Computed values

We ran PBE0-D3(BJ)//ωB97X-D3(BJ) on the gas-phase dissociative electron attachment e⁻ + SiH3(OtBu) → SiH2(OtBu) + H⁻ (remark: not checked against measurements) and found that its thermodynamic threshold energy at 0 K is 3.11 eV. When dissociative electron attachment to gas-phase SnF3 yielding SnF2⁻ + F is calculated with PBE0-D3(BJ)//ωB97X-D3(BJ) (remark: not checked against measurements), the thermodynamic threshold energy at 0 K is 1.44 eV.